First-principles data

Within r2SCAN meta-GGA, Sr3SbBr3 in Pmma, #51 is found to have a volume of 38.4 Å³ per atom.
Bi2Se2S in R-3m, #166 was studied in r2SCAN+rVV10, where its bulk modulus equals 34 GPa.
The (221) facet of Ti-W compound TiW3 in Fm-3m, #225 was studied in r2SCAN meta-GGA, where its surface energy equals 3.29 J/m².
K2HgSnS4 (potassium mercury tin sulfide) in I-42m, #121 was studied in r2SCAN+rVV10, where its bulk modulus equals 29 GPa.
The (011) surface of orthorhombic PtSi in Pnma (sites: 1) was studied in RPA, on RPBE's structures, where its adsorption energy of H in the RPA equals -0.72 eV.
An interstitial H atom in ordered Ga0.25Al0.75Sb0.25As0.75 in Pmm2, #25 was studied in r2SCAN, against HSE06's band edges, where its defect's donor level, below the conduction-band bottom equals 0.98 eV, its defect's acceptor level, above the valence-band top equals 0.38 eV, its defect's deepest level, from the nearer band edge equals 0.38 eV and its formation energy of interstitial H⁺ at the valence-band top equals 1.45 eV.
Within r2SCAN+D4, HfSiTe in P4/nmm, #129 is found to have a formation energy of -0.81 eV per atom.
Within HSE06 hybrid DFT, Cs3TaP8 (cesium tantalum phosphide) in I4/mcm, #140 is found to have a computed least direct gap of 2.12 eV and a computed band gap with spin-orbit coupling of 2.04 eV.
Within r2SCAN meta-GGA, Ba4PdPt3Si4 (barium palladium platinum silicide) in P-6m2, #187 is found to have a bulk modulus of 72 GPa.
the Mn-Fe-Pd compound MnFe3Pd4 in P4mm, #99 was studied in r2SCAN meta-GGA, where its volume equals 14.0 Å³ per atom.
Within r2SCAN meta-GGA, ordered MoGe0.5Si1.5 in P4mm, #99 is found to have a volume of 13.8 Å³ per atom.
Within r2SCAN meta-GGA, Co2NiGe3 (cobalt nickel germanide) in P212121, #19 (remark: the magnetic order is undecided) is found to have a largest atomic moment of 0.39 μB, a magnetisation of 0.00 T, a size of the spin polarisation at Fermi level of 0.00 % and a lead of parallel spins over the best other order of -2 meV per magnetic atom.